[r2SCAN+rVV10] CdC4N2H4Cl2 (C2/m): elastic modulus c46 = -2.5 GPa
[r²SCAN] FeRh4Ir4 (I4/mmm): elastic modulus c11 = 561 GPa, elastic modulus c12 = 142 GPa, elastic modulus c13 = 217 GPa, elastic modulus c33 = 461 GPa, elastic modulus c44 = 212 GPa, elastic modulus c66 = 125 GPa
[r²SCAN] Mg2ZrAg (P4/mmm): elastic modulus c11 = 111 GPa, elastic modulus c12 = 41.1 GPa, elastic modulus c13 = 55.7 GPa, elastic modulus c33 = 94.3 GPa, elastic modulus c44 = 60.5 GPa, elastic modulus c66 = 20.9 GPa
[r2SCAN+rVV10] C6H6KNaO7 (P-1): elastic modulus c44 = 17.6 GPa, elastic modulus c55 = 20.9 GPa, elastic modulus c66 = 24.0 GPa, elastic modulus c14 = 12.1 GPa, elastic modulus c15 = 9.1 GPa, elastic modulus c16 = 14.8 GPa
[r²SCAN] Ba2Al3Si (Pmm2): elastic modulus c44 = 29.8 GPa, elastic modulus c55 = 41.2 GPa, elastic modulus c66 = 30.4 GPa
[r²SCAN] Ba3LaO4 (C2/m): elastic modulus c44 = 41.8 GPa, elastic modulus c55 = 42.2 GPa, elastic modulus c66 = 46.0 GPa, elastic modulus c15 = -2.1 GPa, elastic modulus c25 = -5.6 GPa, elastic modulus c35 = 1.0 GPa
[r²SCAN] Sr8Pd2Au (C2/m): elastic modulus c44 = 8.7 GPa, elastic modulus c55 = 13.1 GPa, elastic modulus c66 = 15.1 GPa, elastic modulus c15 = -4.2 GPa, elastic modulus c25 = 1.1 GPa, elastic modulus c35 = 1.1 GPa
[r²SCAN] Zr2AgSn (P4/mmm): elastic modulus c11 = 133 GPa, elastic modulus c12 = 87.1 GPa, elastic modulus c13 = 101 GPa, elastic modulus c33 = 145 GPa, elastic modulus c44 = 73.9 GPa, elastic modulus c66 = 17.9 GPa
[r²SCAN] Cr3MnRh12 (P4/mmm): elastic modulus c11 = 358 GPa, elastic modulus c12 = 170 GPa, elastic modulus c13 = 170 GPa, elastic modulus c33 = 357 GPa, elastic modulus c44 = 173 GPa, elastic modulus c66 = 176 GPa
[r²SCAN] TiNbWZn (P4mm): elastic modulus c11 = 251 GPa, elastic modulus c12 = 158 GPa, elastic modulus c13 = 118 GPa, elastic modulus c33 = 225 GPa, elastic modulus c44 = 33.0 GPa, elastic modulus c66 = 55.3 GPa
[r2SCAN+U] Na3TiCl6 (P21/c): elastic modulus c44 = 11.6 GPa, elastic modulus c55 = 8.9 GPa, elastic modulus c66 = 15.3 GPa, elastic modulus c15 = -1.3 GPa, elastic modulus c25 = -2.5 GPa, elastic modulus c35 = 4.8 GPa
[r²SCAN] La4O3N2 (C2/m): elastic modulus c11 = 146 GPa, elastic modulus c12 = 49.0 GPa, elastic modulus c13 = 75.2 GPa, elastic modulus c22 = 177 GPa, elastic modulus c23 = 62.0 GPa, elastic modulus c33 = 134 GPa